Computed values

Within r2SCAN+rVV10, the etch step (*N)2SiF2 + HBr(g) → (*N)SiBrF2 + *NH (HBr breaking the Si-N back bond; once the site has reacted with 1 HF; the site also has a dative bond to *NH2) on β-Si₃N₄ (0001) slab with 6.0 surface NH₂ and 6.0 surface NH per square nanometer (A = 1.50 nm² per surface cell) (remark: a proton is already shared or passed in the adsorbed state) is found to have a zero-point correction to the adsorption energy before reaction of 0.15 eV.
An ordered monolayer of the amine C4H11N (R-NH2 → RNH2*, R = butyl) on clean rutile SnO₂(110) slab (areal density 4.66 nm⁻², 2-molecule supercell) was studied in rev-vdW-DF2 (remark: this kind of calculation missed its lab check; sensitive to the slab's thickness; not every molecule is bonded to the surface), where its monolayer thickness (from the uncoated surface's top atom to the molecules', not counting H) equals 5.7 Å.
Within DFT-r2SCAN, a Zn atom (bonded to 4 O; 3.10 Å from the defect) at an O vacancy (charge +2; the missing O was bonded to 2 In and 2 Zn; nearest metals Zn at 2.2 Å, In at 2.5 Å, In at 2.6 Å, Zn at 2.7 Å and Zn at 3.1 Å) in amorphous InZnO_x (In/Zn = 1/2) (remark: not checked against measurements; a learned potential made the glass; without the cell's charged background, about 0.2 eV higher per unit of positive charge; with the core hole its sign may differ) is found to have an initial-state Zn 1s binding-energy shift (relative to its element's mean in the defect-free film) of -0.15 eV and an initial-state Zn 1s binding-energy shift (relative to the same atom without the defect) of 0.29 eV.
Within PBEsol on HSE06 geometries, substitutional zinc on the silicon site (Zn_Si) in zincblende Si₀.₅Ge₀.₅ (an ordered alloy, charge 0, spin 1, about C3v symmetry, nucleus: Si with 4 Ge at 2.40 Å, 6.04 Å from the atom with the most spin, mean of 6 alike) (remark: probably depends on the cell's size; the isotropic part lacks core polarization) is found to have an isotropic ²⁹Si hyperfine coupling a of -1.42 MHz and an axial ²⁹Si hyperfine coupling b (A∥ = a + 2b) of -0.94 MHz.
Within binary-encounter-Bethe (BEB) theory on G0W0 levels//ωB97X-D3(BJ), gaseous MnCl(CO)3 (name: tricarbonylchloromanganese) (remark: not checked against measurements) is found to have a total electron-impact ionization cross section at 70 eV of 15.2 Å², a total electron-impact ionization cross section at 100 eV of 15.6 Å², a total electron-impact ionization cross section at 200 eV of 13.4 Å², a total electron-impact ionization cross section at 500 eV of 8.43 Å² and a total electron-impact ionization cross section at 1000 eV of 5.27 Å².
Within r2SCAN ΔSCF on r2SCAN+rVV10 geometries, a C atom (bonded to 3 H and N; one of 6 alike) of intact adsorbed SiH(NMe2)3 on bare monoclinic ZrO2(-111) (coverage 0.75 per nm²) (remark: not checked against measurements) is found to have a core-level C 1s binding-energy shift (relative to C bonded to 3 H and N in gaseous SiH(NMe2)3) of -0.57 eV, an initial-state part of the C 1s shift (relative to C bonded to 3 H and N in gaseous SiH(NMe2)3) of 0.41 eV and a final-state (screening) part of the C 1s shift (relative to C bonded to 3 H and N in gaseous SiH(NMe2)3) of -0.98 eV.
atomic C adsorbed on Al/Ru-terminated RuAl(110) was studied in rev-vdW-DF2, where its shortest bond from adsorbate C to surface Ru equals 1.85 Å and its shortest bond from adsorbate C to surface Al equals 2.43 Å.
Within DFT-HSE06, substitutional chromium on the indium site (Cr_In) in bixbyite diindium trioxide (charge +2, spin 1/2, on the In site with 6 O at a mean 2.19 Å, about C2 symmetry, nucleus: In with 6 O at 2.12 to 2.32 Å, 3.35 Å from the atom with the most spin, mean of 2 alike) (remark: the isotropic part lacks core polarization) is found to have a principal ¹¹⁵In hyperfine value (smallest in size) of 54.0 MHz, a principal ¹¹⁵In hyperfine value (middle in size) of 54.1 MHz and a principal ¹¹⁵In hyperfine value (largest in size) of 62.9 MHz.